First-principles data

Al6P3AsSb2 (P3m1, #156)
functional: r²SCAN
hole eff. mass (directional harmonic avg.): 0.284 m₀
VRH shear modulus G: 42.53 GPa
E_Hill: 106.8 GPa
c11: 136.1 GPa
c12: 43.30 GPa

KGaBr6 (P1)
functional: GGA-PBEsol
remark: doubtful
hole eff. mass (directional harmonic avg.): 3.264 m₀

C26H18Se2 (P-1, #2)
functional: TASK
remark: doubtful
hole eff. mass (directional harmonic avg.): 4.397 m₀

Zn2SeO (P-4m2, #115)
functional: PBEsol+U
hole eff. mass (directional harmonic avg.): 0.569 m₀
VRH shear modulus G: 36.80 GPa
E_Hill: 98.00 GPa
c11: 167.2 GPa
c12: 72.02 GPa